Cl/Si(100)-(2×1) (1 ML, one Cl per dimer atom), C atom (in C2H2; bonded to H and C, and to Si of the surface) of reacted C2H2 (turned into C2H2Cl (with Cl from the slab, on Si)), coverage 0.85 per nm² by r2SCAN on r2SCAN+rVV10 geometries (remark: other products may be lower) → Bader charge of C (ground state) -0.66 e, Bader charge of C (with the core hole, counting its charge) -1.50 e, adsorbate's gain of Bader electrons with the core hole (which overstates the charge transfer) 0.53
h-BN (P63/mmc, #194), N-site C adjacent to a B antisite on the N site, at the measured lattice, charge +3, atom: C with 4 B at 1.54 to 1.59 Å, part of the defect by DFT (r2SCAN) → Bader charge of C (ground state) -2.58 e